Task: estimate the r²SCAN+rVV10 result for the etch step (*Si)2(*SiCl)SiCl + H2O(g) → (*Si)2SiCl(OH) + *SiHCl (H2O breaking the Si-Si dimer bond) on silicon (100) surface in the 2×1 reconstruction with one chlorine atom at each end of every dimer (1.18 nm² cell).
Answer: length of the newly formed Si–O bond in the product 1.65 Å and length of the newly formed Si–H bond in the product 1.50 Å

Task: estimate the r²SCAN+rVV10 result for Al substituting for Sc at the coincidence interface of Al3Sc(111) with two sheets of graphene (most stable site, one antisite atom per 0.87 nm², matched at 3:16 surface cells, rotated by 30°, graphene strained by 1.8% and 1.8%) (remark: an idealized interface, with no sites tried inside the graphene).
Answer: nearest-neighbour Al-Al distance of the antisite atom 2.85 Å, nearest-neighbor Al-C distance from the antisite atom 3.54 Å, Bader charge of the antisite Al atom 0.16 e and volume of the Voronoi polyhedron around the Al antisite atom 20.9 Å³

Task: estimate the HSE06-D3(BJ)//r²SCAN+rVV10 result for the reaction Zn(TMEDA)* + 2 Cl* → Zn vacancy + ZnCl2(TMEDA)(g) (TMEDA = tetramethylethylenediamine) at a top Zn atom (originally bonded to 4 Cl) on δ-ZnCl2(100) (1.82 nm² cell) (remark: not checked against measurements).
Answer: ΔE<sub>des</sub> of the etch product 1.78 eV

Q: What does DFT-r2SCAN give for an O atom (bonded to 2 In and 1 Ga; 3.08 Å from the defect) at an O vacancy holding one H (charge -1; as H on metal; the missing O was bonded to 2 In, 1 Ga and 1 Zn; nearest metals In at 2.1 Å, Zn at 2.1 Å, Ga at 2.1 Å, In at 2.2 Å and Zn at 3.3 Å) in amorphous In-Ga-Zn oxide (In:Ga:Zn = 2:1:3) (remark: not checked against measurements; a learned potential made the glass; metals trap two of the electrons, and in HSE06 such forms are almost never as stable as charge +1; includes a lasting rearrangement of the glass; without the cell's charged background, about 0.2 eV higher per unit of positive charge; with the core hole its sign may differ)?
A: The initial-state O 1s binding energy relative to the average for oxygen in the defect-free film is -0.07 eV and the initial-state chemical shift of the O 1s XPS binding energy from the same atom's defect-free value is -0.12 eV.

Task: estimate the DFT (LDA) result for monoclinic Hf<sub>0.5</sub>Zr<sub>0.5</sub>O<sub>2</sub>, space group P21/c, doped with yttrium (12.5% of cation sites) and containing 3.12% compensating oxygen vacancies (clamped to the polar phase's (111) plane at +2% biaxial strain, in its own lowest orientation, one quasi-random Hf14Zr14Y4O62 cell) (remark: not checked against measurements).
Answer: one third of the trace of the static dielectric tensor at fixed strain 19.1, out-of-plane static permittivity at fixed strain, long axis about 55° and twofold axis about 55° from the film normal, with the normal inside the obtuse monoclinic angle 19.3, mean optical dielectric constant 5.12, minimum principal value of the static relative permittivity tensor at fixed strain 16.9, median principal value of the static relative permittivity tensor, constant strain 19.6 and largest principal static dielectric constant at fixed strain 20.7

Q: What does PBEsol on rescaled r²SCAN geometries give for the W-F pair (W on Cu's site and F on Cu's site) in Cu (space group Fm-3m) (108-site supercell) (remark: the same calculation in r2SCAN missed its lab check on indium's pairs in Cu and Ag)?
A: The E<sub>bind</sub> for the most energetically favourable geometry found (positive if bound) is 0.202 eV.

Task: estimate the DFT-r2SCAN result for Fe substituting for Mo at the (110) stacking fault in molybdenum disilicide (space group I4/mmm) (with a shift of 1/4[1-11]) (remark: not checked against measurements).
Answer: segregation energy at the site closest to the fault plane (negative = bound) 0.296 eV and E<sub>seg</sub> at the most stable site near the fault, negative for binding -0.038 eV

Task: estimate the optB88-vdW on rev-vdW-DF2 geometries result for an ordered monolayer of the alcohol C4H10O (R-OH → RO* + ½ H2, R = butyl) on pristine Ru(0001) (5.29 molecules per nm², 1 per cell) (remark: this kind of calculation missed its lab check; such changes were mostly too negative; noisy by about 0.05 eV).
Answer: work-function modification Δϕ due to the coating -2.19 eV

Q: What does rev-vdW-DF2 give for Ni in place of one Si atom in the top plane of the Si-terminated TaSi2(10-12) surface (Ni relaxes off the site)?
A: The z(Ni) − z(top atoms of clean surface) is -1.12 Å, the off-site relaxation distance of nickel is 1.16 Å, the d<sub>min</sub>(Ni–Si) is 2.15 Å, the d<sub>min</sub>(Ni–Ta) is 2.52 Å, the Bader charge on Ni is -1.07 e and the maximum atomic displacement d<sub>max</sub> in the host is 0.39 Å.

Task: estimate the RPBE//rev-vdW-DF2 result for the reaction SiI2* → SiI* + I* on Si-terminated tetragonal WSi2(112) (remark: a pose with a barely broken bond is lower; the saddle is mainly another motion than the bond's breaking).
Answer: reaction barrier measured from the adsorbed reactant 0.06 eV

Q: What does DFT-r2SCAN give for an O atom (bonded to 2 In and 2 Zn; to 3 In and 1 Zn without the defect; 3.48 Å from the defect) at an O vacancy (charge 0; the missing O was bonded to 1 In, 1 Ga and 1 Zn; nearest metals In at 1.1 Å, Zn at 1.8 Å, Ga at 2.9 Å, Zn at 3.1 Å and Zn at 3.3 Å) in amorphous In-Ga-Zn-O (In:Ga:Zn = 1:1:4) (remark: not checked against measurements; a learned potential made the glass; with the core hole its sign may differ)?
A: The initial-state O 1s binding energy relative to the average for oxygen in the defect-free film is 0.18 eV and the initial-state chemical shift of the O 1s XPS binding energy from the same atom's defect-free value is -0.16 eV.

Q: What does r²SCAN+rVV10 give for the reaction C3H8(g) → CH(CH3)2* + H* (dissociative adsorption) at two neighbouring top atoms (bare C and bare C) on otherwise H-covered (000-1) surface of 4H-SiC (0.98 nm² cell)?
A: The r(C-C), bond formed, in the product geometry is 1.60 Å and the H-C bond length of the newly formed bond in the product is 1.10 Å.

Task: estimate the PBEsol + a Boltzmann size-effect model result for Rh<sub>3</sub>LuB<sub>2</sub> (space group P6/mmm) (averaged over orientations, single crystal with fully diffuse surfaces) (remark: not checked against measurements; its bulk resistivity comes from a calculation that missed its lab check).
Answer: resistivity of a 5 nm wide square wire at 295 K 119 uOhm cm, resistivity of a 10 nm wide square wire at 295 K 88.2 uOhm cm, resistivity of a 20 nm wide square wire at 295 K 72.9 uOhm cm and resistivity of a 50 nm wide square wire at 295 K 64.2 uOhm cm

Task: estimate the DFT (LDA) result for cerium-doped Hf<sub>0.5</sub>Zr<sub>0.5</sub>O<sub>2</sub> in the polar Pca2_1 phase, Ce on 6.25% of cation sites (stress-free, one quasi-random Hf15Zr15Ce2O64 cell, uniform polarization reversal through the tetragonal structure) (remark: not checked against measurements).
Answer: polarization reversal barrier 43.8 meV per formula unit, ΔE(reversed − initial), same dopant site occupancy 2.9 meV per formula unit and ferroelectric polarization P<sub>s</sub> along c, half of the total reversal 2P_s 53.8 μC/cm²

Q: What does scalar-relativistic Hartree-Fock give for the Cu–I pair (neutral atoms, isolated) (lowest electronic state found, relative to the separate atoms) (remark: not checked against measurements)?
A: The interatomic potential at 0.3 Å is 9368.5 eV, the interatomic potential at 0.35 Å is 6296.4 eV, the interatomic potential at 0.4 Å is 4430.9 eV, the interatomic potential at 0.45 Å is 3145.8 eV, the interatomic potential at 0.5 Å is 2239.8 eV and the interatomic potential at 0.6 Å is 1221.4 eV.

Q: What does PBEsol on rescaled r²SCAN geometries give for an unsupported (111) film with a thickness of 0.84 nm, made of AlPt (space group P2<sub>1</sub>3) (12 atomic layers, unlike faces with the top one Pt-terminated and cut 0.87 Å above the next Al layer) (remark: this method missed its lab check on elements' work functions)?
A: The average work function of the top and bottom surfaces is 4.72 eV.